crystal  space group  method  volume [Å³/atom]
LuIn31Se32S16  Cm  HSEsol  33